{"formula": "AgH3SO5", "sg": "P1, No. 1", "xc": "r2SCAN", "crystal density [g/cm^3]": 3.03, "energy relative to the most stable decomposition products [meV atom⁻¹]": 32, "cohesive energy (E_coh) [eV/atom]": 3.77}
{"formula": "Ca2SiS4", "sg": "Ama2, No. 40", "xc": "r2SCAN", "crystal density [g/cm^3]": 2.47, "energy relative to the most stable decomposition products [meV atom⁻¹]": 38, "cohesive energy (E_coh) [eV/atom]": 4.68}